1. indium gallium zinc oxide (InGaZnO₄) [P2/m], zinc on the gallium site paired with an oxygen vacancy (Zn_{Ga}–V_{O}), Ga and Zn ordered in rows, charge -1, on the O site with 2 Ga at 1.88 to 2.15 Å and 2 Zn at 1.97 Å, atom: O with 1 Ga at 1.86 Å and 3 Zn at 1.95 to 2.20 Å, 2.1 Å from the defect: r²SCAN ΔSCF (remark: such values missed their lab check) ΔE_B(O 1s) relative to the same site in the perfect lattice -0.93 eV, O 1s core-level shift with respect to the site-averaged pristine bulk value -0.66 eV, initial-state term of ΔE_B(O 1s) (defective minus perfect crystal, same site) -0.80 eV, final-state relaxation contribution to the O 1s BE shift from the perfect-lattice value at the same site -0.13 eV